Ti2MoAl (space group P4/mmm) / OFR2 (remark: doubtful: it includes the strain energy of another functional's geometry) / formation energy -0.4 eV/atom
Mg2InCuAl3Ge2 (space group Amm2) / PBEsol+D3(BJ) / formation energy -0.1 eV/atom
BaLaNi2As2 (space group P-3m1) / vdW-DF-C09 (remark: doubtful: it includes the strain energy of another functional's geometry) / formation energy -0.9 eV/atom
YB4 (space group P4/mbm) / TM (remark: doubtful: it includes the strain energy of another functional's geometry) / formation energy -0.6 eV/atom [experiment: formation enthalpy -261.7 kJ/mol, or -0.5425 eV/atom (UB4 type, 298 K, reaction calorimetry with Pt)]
Ca2BiF (space group P4/nmm) / r2SCAN+D3(BJ)-ATM+SOC / formation energy -2.2 eV/atom
Ta3VSe10 (space group Pm) / r2SCAN+D3(BJ) / formation energy -0.5 eV/atom
ScNi8P2 (space group C2/m) / r2SCAN meta-GGA / formation energy -0.5 eV/atom
Na2TiF6 (space group P-31m) / r2SCAN meta-GGA / formation energy -3.5 eV/atom
Sc4AuSe3 (space group P2/c) / PET-MAD-S 1.6 (machine-learned potential) / formation energy -1.5 eV/atom
W5Ag (space group Cmmm) / r2SCAN meta-GGA / formation energy 0.5 eV/atom
Nb3MoAl4 (space group I4mm) / SevenNet-l3i5 (machine-learned potential) / formation energy -0.3 eV/atom
ordered In0.5Al0.5S (space group P-1) / PET-OMat-S (machine-learned potential) / formation energy -0.8 eV/atom
Au2Bi2O2SeS (space group Imma) / r2SCAN meta-GGA / formation energy -0.7 eV/atom
ordered AlP0.6As0.4 (space group Cm) / PBEsol+D3(BJ) (remark: doubtful: it includes the strain energy of another functional's geometry) / formation energy -0.4 eV/atom
Ni4SnGeS8 (space group F-43m) / r2SCAN meta-GGA / formation energy -0.3 eV/atom
Bi2TeSe2 (space group Cm) / rVV10 / formation energy -0.3 eV/atom [experiment: Bi2TeSe2 (R-3m): formation enthalpy -128 kJ/mol]
Ni4AgAl5 (space group P4/mmm) / r2SCAN+rVV10 / formation energy -0.5 eV/atom
WAlO4 (space group P21/c) / r2SCAN meta-GGA / formation energy -2.6 eV/atom
Sr3CaGe2O8 (space group Amm2) / DFT (PBEsol) (remark: doubtful: it relaxed to a cell whose proportions differ from the given one's by over 8%) / formation energy -2.6 eV/atom
Y2Pt2In (space group P4/mbm) / SCAN+rVV10 (remark: doubtful: it includes the strain energy of another functional's geometry) / formation energy -1.3 eV/atom
MgPt2In (space group I4/mmm) / r2SCAN+rVV10 / formation energy -0.7 eV/atom
Mg2GeSiN4 (space group Pmn21) / DFT (PBEsol) / formation energy -0.9 eV/atom
YbNi2Ge2 (space group I4/mmm) / PET-OMat-S (machine-learned potential) / formation energy -0.6 eV/atom
RuAgF6 (space group P-31c) / TM (remark: doubtful: it includes the strain energy of another functional's geometry) / formation energy -1.6 eV/atom
InAlO3 (space group R3c) / r2SCAN meta-GGA / formation energy -2.5 eV/atom
Sr3Co2RhIr3Ge6 (space group F222) / MACE-MPA-0 (machine-learned potential) / formation energy -0.6 eV/atom
Mg2CdZnO4 (space group Cm) / r2SCAN+rVV10 (remark: doubtful: it includes the strain energy of another functional's geometry) / formation energy -2.1 eV/atom
Au5Zn4Ge (space group P4/mmm) / r2SCAN meta-GGA / formation energy -0.1 eV/atom
IrRh5Pt2Al8 (space group Fmmm) / DFT (PBEsol) / formation energy -1.0 eV/atom
TiWN2 (space group P3m1) / vdW-DF3-opt2 (remark: doubtful: it includes the strain energy of another functional's geometry) / formation energy -0.9 eV/atom
chalcopyrite LiAlTe2 / DFT (PBEsol) / formation energy -0.7 eV/atom
SrMg2P2O8 (space group P-3) / SevenNet-0 (machine-learned potential) / formation energy -2.8 eV/atom